Simulation summary

Formula & System & Method & Remark & C_Q (e²qQ/h) of ¹⁷O [MHz] \\
\hline
amorphous InGaZnO4 of low density (5.24 g/cm³) & O atom (bonded to 1 In and 2 Ga at 1.82 to 2.14 Å), defect-free, quenched sample 1 & HSE06 on r2SCAN geometries & such values missed their lab check; a learned potential made the glass & 5.29 \\